Task: estimate the GGA-PBEsol result for ordered Mg₀.₅Zn₀.₅GaAlO₄ (Imm2, No. 44).
Answer: static permittivity 9.6

Q: What does GGA-PBEsol give for MgZrRhIn (F-43m) (remark: doubtful)?
A: The static permittivity is 40.2.

Task: estimate the GGA-PBEsol result for ordered SrTe₀.₅S₀.₅ (P4/mmm, No. 123).
Answer: static permittivity 18.7

Q: What does GGA-PBEsol give for ordered Rb₀.₅K₀.₅AuS (Amm2, No. 38)?
A: The static permittivity is 9.8.